{"formula": "polar orthorhombic HfO₂", "sg": "Pca2₁", "case": "scandium on the hafnium site neighboring nitrogen on the oxygen site, charge +1, spin 1/2, on the O site with 3 Hf at a mean 2.10 Å, about C1 symmetry, nucleus: Hf with 6 O at 2.04 to 2.21 Å and 1 N at 2.19 Å, 2.19 Å from the atom with the most spin", "xc": "HSE06", "remark": "the electron may be partly the host's own", "atomic spin population (Voronoi partitioning) [electrons]": -0.008, "p contribution to the site's PAW-sphere spin magnetisation [electrons]": -0.001, "d-orbital spin population in the atom's PAW sphere [electrons]": -0.009}
{"formula": "breakdown of surface-bound SiBr₂N(CH₃)₂ to adsorbed N(CH₃)₂ and SiBr₂ fragments on (010)-oriented ScSi (Sc/Si surface termination, unit cell edges c < a < b)", "xc": "rev-vdW-DF2", "remark": "this method missed its lab check; only an estimate, as no saddle converged; further bonds break past the saddle", "ETS − EIS, with the adsorbed reactant as initial state [eV]": 0.61}